the reaction Ru(MeCp)2(g) + 32/3 H2(g) → Ru(s) + 19/6 C2H4(g) + 17/3 CH4(g) was studied in RPBE//rev-vdW-DF2 (remark: this method missed its lab check, putting depositions too far uphill), where its electronic energy change of the reaction, ΔE equals -6.64 eV, its thermodynamic driving force as ΔG of reaction at 200 °C, each gas at 1 bar equals -4.36 eV, its thermodynamic driving force as ΔG of reaction at 300 °C, each gas at 1 bar equals -4.20 eV and its thermodynamic driving force as ΔG of reaction at 400 °C, each gas at 1 bar equals -4.00 eV.

Within PW6B95-D3(BJ)//ωB97X-D3(BJ), the gas-phase ligand exchange Pt(MeCp)(CH3)3 + AlH(CH3)2 → PtH(MeCp)(CH3)2 + Al(CH3)3 (remark: not checked against measurements) is found to have an enthalpy of the singlet transition state for step 1 of 2 relative to the separated reactants at 298 K of 21.8 kJ mol⁻¹.

Within PBE0-D3(BJ)//ωB97X-D3(BJ), the gas-phase dissociative electron attachment e⁻ + InH3(NMe3) → InH2(NMe3) + H⁻ (remark: not checked against measurements) is found to have a thermochemical threshold at 0 K of 2.47 eV.

An O atom (bonded to 2 In, 1 Ga and 1 Zn; 3.07 Å from the defect) at an O vacancy holding one H (charge +1; as H on metal; the missing O was bonded to 1 Ga and 3 Zn; nearest metals Zn at 1.8 Å, Zn at 1.9 Å, Zn at 2.6 Å, Ga at 3.0 Å and In at 3.4 Å) in InGaZnO4 (amorphous) was studied in DFT (r2SCAN) (remark: not checked against measurements; a learned potential made the glass; without the cell's charged background, about 0.2 eV higher per unit of positive charge; with the core hole its sign may differ), where its O 1s binding energy shift in the initial-state approximation, relative to the O mean in the pristine film equals 0.44 eV and its initial-state O 1s core-level binding energy shift relative to the same atom in the defect-free structure equals 0.06 eV.

Within DFT (r2SCAN), a free-standing 0.76 nm thick (110) film of Cu (Fm-3m) (6 atomic layers, with 5.5 H atoms/nm² adsorbed in an ordered layer on the top face, 300 K, current along [1-10]) (remark: not checked against measurements) is found to have a ballistic conductance per unit width at E − E_F = -0.2 eV of 7.84 G₀/nm, a ballistic conductance per unit width at E − E_F = -0.1 eV of 7.33 G₀/nm, a ballistic conductance per unit width at E − E_F = +0.1 eV of 7.44 G₀/nm and a ballistic conductance per unit width at E − E_F = +0.2 eV of 7.33 G₀/nm.

Within ωB97M-V//ωB97X-D3(BJ), the gas-phase dissociation WSF2⁻ → WSF + F⁻ (remark: not checked against measurements) is found to have a ΔE_diss(0 K) of 4.50 eV.

Within B3LYP-D4/C-PCM with no outer waters, the [CoF3(OH)]²⁻ dianion in the aqueous phase (tetrahedral, quartet) is found to have a bond length r(O-H) at the H bearing the most positive charge of 0.968 angstrom, a zero-point energy (ZPE) of 41.0 kJ mol⁻¹ and a co-ordination number of the cobalt centre of 4.

Within PBE0-D3(BJ), the gas-phase reaction BiPh3 + HF → BiPh2F + C6H6 is found to have an imaginary frequency of the transition state (absolute value) of 649 1/cm, a d(F-H) of the breaking bond in the transition state of 1.292 angstrom, a d(Bi-C) of the breaking bond in the transition state of 2.478 angstrom, a forming C-H bond length in the transition state of 1.258 angstrom and a forming Bi-F bond length in the transition state of 2.538 angstrom.

Ni on Hf's site in monoclinic HfO2 (P21/c) (charge +1, spin 1/2, about C1 symmetry, nucleus: O with 1 Ni at 1.95 Å and 2 Hf at 2.37 to 2.40 Å, with the most spin) was studied in hybrid DFT (HSE06) (remark: a lower, rearranged state exists; the ground state is unsure), where its l = 1 component of the spin population in the atom's PAW sphere equals 0.734 electrons.

Within r2SCAN+rVV10, one H2 molecule in low-k organosilicate glass (SiCOH) with a 2:3 CH3:Si ratio (Si27C18O45H54 supercell) (at one cell's bottleneck, centred 2.01 Å from the nearest atom of the undisturbed glass, closest contact H to H 2.38 Å, at the transition state) (remark: the glass is a bond-switching model; the top is approximate, as no saddle converged) is found to have a maximum guest harmonic frequency in the frozen-host approximation of 4390 1/cm, a 2nd largest harmonic wavenumber of the guest species with the host immobilized of 420 1/cm, a 3rd largest harmonic wavenumber of the guest species with the host immobilized of 210 1/cm and a guest harm. vib. freq. (4th highest, glass fixed) of 170 1/cm.

a-HfO2/a-SiO2 interface with a nearby oxygen vacancy (5.5 Å into the amorphous HfO2 from interface 1, at a site bonded to 3 Hf) was studied in HISS (remark: one site in one model; a lower structure may be missing; the same calculation in HSE06 missed its lab check), where its defect level (+2/+1) above E_V of a-HfO2 equals 4.26 eV.

Within LAK on r2SCAN geometries, 4H-SiC (P63mc) with a substitutional P concentration of 3.0×10²¹/cm³ (6.25% of Si lattice sites) (periodic array of neutral dopants, site beside 4 C (quasi-cubic), at the undoped r2SCAN lattice, site symmetry 3m, no spin-orbit coupling) (remark: not checked against measurements; another form is close in energy, and other methods may prefer it) is found to have a rigid-band Fermi level above the CBM of the pristine host at the same electron density of 0.533 eV and an electronic density of states at E_F from the undoped band structure, rigidly filled with the same number of conduction electrons of 1.1e+22 per eV per cm³.

Within detailed balance with unit sticking on RPBE//rev-vdW-DF2, BHCl2 adsorbed on Co(0001) (remark: the same calculation in rev-vdW-DF2 missed its lab check on binding energies) is found to have a desorption rate constant at 200 °C, log10(k/s⁻¹) of 11.5, a desorption rate constant at 300 °C, log10(k/s⁻¹) of 12.4 and a desorption rate constant at 400 °C, log10(k/s⁻¹) of 13.0.

A surface Si atom (bonded to 3 N, and to O of the adsorbate; 1.4 Å below the adsorbate-free surface's top heavy atom) beside reacted butanal (turned into C4H10NO (with NH2 from the slab, on Si)) on β-Si3N4(0001) with 6.0 NH2 and 6.0 NH per nm² (coverage 0.67 per nm²) was studied in PBEsol ΔSCF on r2SCAN+rVV10 geometries (remark: its lab check passed, but had no case like this; other products may be lower), where its Si 2p3/2 binding energy (referenced to the vacuum level of the adsorbate-free surface, calibrated to one measured line) equals 104.94 eV and its E_B(Si 2p3/2) − E_B(substrate Si 2p3/2) equals 0.39 eV.

the vapor-phase elimination of atomic O from Ge(O)H2 to give GeH2 was studied in B2GP-PLYP-D3(BJ)//ωB97X-D3(BJ) (remark: not checked against measurements), where its BDE(0 K) equals 4.62 eV.

Within DFT (r2SCAN), CsCl-type OsAl(110) under a thin melt-quenched Al2O3 layer (layer of 49 atoms per nm², mean of 2 samples, 102 Å² surface cell) (remark: not checked against measurements; a learned potential made the layer; the bare face reconstructs in this cell) is found to have a k∥-conserving fraction of electron reflection of 0.45 and an interband share of electron reflection of 0.46.

Within rev-vdW-DF2//r2SCAN+rVV10, the reaction Ru(cymene)(chd) → Ru(cymene)* + chd* (with further changes of bonds; Ru(cymene)(chd) = (1,3-cyclohexadiene)(p-cymene)ruthenium) on bare C54 TiSi2(001) surface (1.57 nm² cell) (remark: not checked against measurements; the slab has a lower form) is found to have an adsorbed-product state energy with respect to the isolated reactants of -3.61 eV.

the reaction of the silicon oxynitride model cluster SiF3-OSi(NH2)3 with aqueous HF2⁻ to break the Si–O bond (3 further explicit waters, etchant at 1 mol/L, associative path) was studied in PBE0-D3(BJ)/SMD//B3LYP-D4 (remark: this method missed its lab check; the change with temperature is unreliable), where its log10(k_Eyring/s⁻¹) per bond at 80 °C with 1 mol/L etchant equals 5.1.

a rearranged F-bearing amorphous SiO2 surface at an adsorbed HF coverage of 1.4 nm⁻² (1.45 nm² cell) was studied in HSE06//r2SCAN+rVV10 (remark: a rebuilt layer, which a real surface needn't reach; one patch of a glass that a learned potential made), where its change in the vacuum level from the unmodified surface, with potentials aligned deep in the slab equals -0.06 eV.

an O vacancy near the interface of amorphous HfO2 on amorphous InGaZn4O7 (1.8 Å into the amorphous InGaZn4O7 from interface 1, total charge +2, reaction: H in the O vacancy + H on a nearby anion → the vacancy + H2) was studied in HISS + transition-state theory with a kT/h prefactor (remark: one path at one site in one model; not checked against measurements), where its log10 of the reverse-reaction rate per second with zero-point vibrational energy correction, 125 °C equals 10.3 and its log10 of the reverse-reaction rate per second with zero-point vibrational energy correction, 400 °C equals 11.6.

the gas-phase reaction Sn(OAc)2 → Sn(OAc) + OAc was studied in a collision-limit estimate on ωB97M(2)//PBE0-D3(BJ) (remark: not checked against measurements), where its log10 of the upper limit to the high-pressure-limit rate constant (s⁻¹) at 200 °C equals -25.9, its log10 of the upper limit to the high-pressure-limit rate constant (s⁻¹) at 300 °C equals -17.9 and its log10 of the upper limit to the high-pressure-limit rate constant (s⁻¹) at 400 °C equals -12.4.

the transition state of the gas-phase silylation Mo((CH3)3CN)2(N(CH3)2)2 + SiH4 → Mo((CH3)3CN)2(N(CH3)2)(SiH3) + HN(CH3)2 (singlet path) was studied in ωB97X-D3(BJ), where its absolute frequency of the imaginary mode equals 102 1/cm and its Hirshfeld fragment charge (first reactant) equals 0.44 e.

Within rev-vdW-DF2, the reaction RhCl3* + Si* → RhCl2* + SiCl* on Rh(111) (remark: this method puts whole depositions too far uphill) is found to have a reaction energy E_rxn, non-interacting separate adsorbates of -0.38 eV.

tetragonal (P42/nmc) HfO2 with Ga on 12.5% of the cation sites and Ta on 12.5% of the cation sites (stress-free, one quasi-random Hf24Ga4Ta4O64 cell) was studied in r2SCAN+rVV10 (remark: the tetragonal cell is distorted, and is tetragonal only on average), where its average Bader charge per Ga atom equals 2.02 e, its average Bader charge per Hf atom equals 2.73 e, its average Bader charge per Ta atom equals 3.03 e and its average Bader charge per O atom equals -1.34 e.

dissociative electron attachment to gas-phase CF2=CH forming CF2C⁻ + H (parent molecule: 2,2-difluorovinyl radical) was studied in ωB97M-V//ωB97X-D3(BJ) (remark: not checked against measurements), where its thermochemical threshold at 0 K equals 2.04 eV.

Within r2SCAN-D4//ωB97X-D3(BJ), the gas-phase dissociative ionization e⁻ + Rh(EtCp)2 → Rh(EtCp) + EtCp⁺ + 2 e⁻ (remark: not checked against measurements; a ground state's spin is unsure) is found to have a thermochemical threshold at 0 K of 11.63 eV.

the aqueous-phase reaction between HF and In(OH)2(NH2)(H2O) forming NH3 and InF(OH)2(H2O) (undissociated molecules at 1 mol/L in pure water, no explicit solvent) was studied in LC-ωPBE-D3(BJ)/SMD//B3LYP-D4 (remark: checked against only a few measurements; the continuum hydrates HF too weakly), where its Δ_rG(25 °C) equals -5.2 kJ mol⁻¹.

Zn and W co-doped wurtzite GaN (6.25% and 2.08% of cation sites, respectively) (stress-free, one quasi-random Ga44Zn3WN48 cell, single domain) was studied in hybrid DFT (HSE06) (remark: the same calculation in r2SCAN+rVV10 missed its lab check), where its d33 piezoelectric coefficient equals 2.6 pm/V, its d31 piezoelectric coefficient equals -1.4 pm/V, its d15 piezoelectric coefficient equals -2.8 pm/V and its d33,f (clamped film, along c) equals 1.91 pm/V.

Within r2SCAN+rVV10, one Ag atom on free-standing pristine monolayer h-BN (at the transition state for passing through) is found to have a structural deformation energy of the sheet of 11.24 eV.

Within DFT (LDA), a rutile TiO2 supercell (12 formula units) containing 1 oxygen vacancy and 2 B substituting for Ti (lowest arrangement found, stress-free, space group P1, the ideal rutile cell's axes a ≤ b) (remark: the same calculation in r2SCAN+rVV10 missed its lab check; the rutile cell is partly reconstructed; the rutile cell can't hold a distortion that may lower it; the cell is polar, so this may be a frozen ferroelectric's response; undoped rutile TiO2 comes out much too soft) is found to have a frequency of the soft mode polarized along a of 88 1/cm, an ω_soft (E ∥ b) of 142 1/cm, an ω_soft (E ∥ c) of 131 1/cm, a Δε_soft/ε_ion along a of 0.10, a Δε_soft/ε_ion along b of 0.12 and a relative contribution of the soft mode to the lattice dielectric constant along c of 0.12.

the gas-phase dissociative ionization e⁻ + PtMe2(cod) → PtMe2 + cod⁺ + 2 e⁻ (cod: 1,5-cyclooctadiene) was studied in B2GP-PLYP-D3(BJ)//ωB97X-D3(BJ) (remark: not checked against measurements), where its thermochemical threshold at 0 K equals 11.21 eV.

an isolated pair of neutral He and Te atoms (lowest electronic state found, spin-unrestricted) was studied in scalar-relativistic r2SCAN, where its S² expectation value at an internuclear distance of 2.4 Å equals 2.01, its S² expectation value at an internuclear distance of 2.6 Å equals 2.01, its S² expectation value at an internuclear distance of 2.8 Å equals 2.01 and its S² expectation value at an internuclear distance of 3 Å equals 2.01.